DFT results

[r²SCAN] Al3Nb (I4/mmm), Ti on Al's site, the 4d Al site, D022 structure (remark: not checked against measurements): formation energy relative to that of Ti's most stable site (extreme Al-rich limit, where a native defect costs no energy) = 3.74 eV, formation energy relative to that of Ti's most stable site (extreme Nb-rich limit, where a native defect costs no energy) = 0.40 eV, formation energy relative to that of Ti's most stable site (chemical potentials midway between their two extremes) = 1.55 eV